Computed values

electron-induced dipolar dissociation of gaseous Al(SiH3)Cl into AlCl⁺ and SiH3⁻ | r2SCAN-D4//ωB97X-D3(BJ) (remark: not checked against measurements) | thermochemical threshold energy at 0 K 8.90 eV